* lanthanum scandium bismuth telluride La₂ScBi₃Te₂ (I4/mmm, no. 139): DFT (r2SCAN) volume 31.9 Å³ per atom
* SrCdBi₂ intermetallic (I4/mmm, no. 139): r²SCAN+rVV10 volume 30.9 Å³ per atom